Simulation summary

compound & space group & theory & E$_{g}$ (r2SCAN+SOC) [eV] & experimental value \\
\hline
Rb2PoTe3O12 & R-3m & r2SCAN with spin–orbit coupling & 2.25 & - \\
sodium thallium lead chloride NaTlPb$_{2}$Cl$_{8}$ & P2/m & r2SCAN with spin–orbit coupling & 1.68 & - \\
Sc$_{6}$TeO$_{12}$ & R-3 & r2SCAN with spin–orbit coupling & 4.32 & - \\
RbCsSiSeS$_{2}$ & C2/m & r2SCAN with spin–orbit coupling & 3.01 & - \\
C$_{18}$H$_{14}$N$_{2}$O$_{4}$ & P-1 & r2SCAN with spin–orbit coupling & 3.31 & - \\
AcNbO4 & I41/a & r2SCAN with spin–orbit coupling & 4.93 & - \\
α-Al2O3 & R-3c & r2SCAN with spin–orbit coupling & 7.13 & band gap = 8.7 eV (α, single crystal) \\
Pb$_{2}$Cs$_{3}$I$_{3}$Br$_{4}$ & Immm & r2SCAN with spin–orbit coupling & 1.24 & - \\
C12H11FO4S & P-1 & r2SCAN with spin–orbit coupling & 3.60 & - \\
Hg3SnO2F6 & P-3m1 & r2SCAN with spin–orbit coupling & 2.21 & - \\
RbCl3 & Pnma & r2SCAN with spin–orbit coupling & 2.91 & - \\
ordered Cs$_{1.5}$Rb$_{0.5}$CdBr$_{4}$ & P-3m1 & r2SCAN with spin–orbit coupling & 3.94 & - \\
RbIF$_{6}$ & R-3 & r2SCAN with spin–orbit coupling & 3.93 & - \\
C$_{12}$H$_{6}$O$_{4}$·2H$_{2}$O & P-1 & r2SCAN with spin–orbit coupling & 2.80 & - \\
Ti$_{2}$Y$_{2}$SiO$_{9}$ & C2/m & r2SCAN with spin–orbit coupling & 3.07 & - \\
BaSiO3 & P212121 & r2SCAN with spin–orbit coupling & 5.35 & - \\